Calculations on ZrGeC2 (P63mc) (at 6 GPa) with PBE yield a unit-cell edge length a of 3.364 Å, a unit-cell parameter c of 11.38 Å, a mass per unit volume of 5.595 g/cm³, a ⟨d$_{NN}$⟩ of 2.038 Å and a mean Zr-site bond distance (CN = 4) of 2.147 Å. Calculations on wurtzite ZnSe (P63mc) (+1% biaxial strain in the (0001) plane) with PBEsol yield a unit-cell edge length a of 4.019 Å, a unit-cell parameter c of 6.500 Å, a mass per unit volume of 5.272 g/cm³, a ⟨d$_{NN}$⟩ of 2.449 Å, a shortest Zn–X distance (X in the first shell) of 2.449 Å and a d$_{max}$ from Zn to its first coordination shell of 2.455 Å. As measured, unstrained ZnSe (wurtzite, P63mc) has a = 3.98, c = 6.53 Å and a density of 5.26 g/cm³ (300 K). Calculations on NbW3C4 (Imm2) (+1.5% biaxial strain in the (100) plane) with PBE yield a unit-cell edge length a of 2.921 Å, a b lattice parameter of 11.61 Å, a unit-cell parameter c of 5.198 Å, a mass per unit volume of 13.05 g/cm³, a ⟨d$_{NN}$⟩ of 2.224 Å and a shortest C–X distance (X in the first shell) of 2.210 Å. Calculations on indium antimonide-IV (Cmcm) ([001] axis strained uniaxially by -0.8%) with PBEsol yield a unit-cell edge length a of 6.022 Å, a b lattice parameter of 6.256 Å, a unit-cell parameter c of 17.14 Å, a mass per unit volume of 7.302 g/cm³, a ⟨d$_{NN}$⟩ of 2.996 Å and a shortest Sb–X distance (X in the first shell) of 2.964 Å. Experimentally, unstrained InSb (zincblende, F-43m) has a density of 5780 kg/m³ (298 K).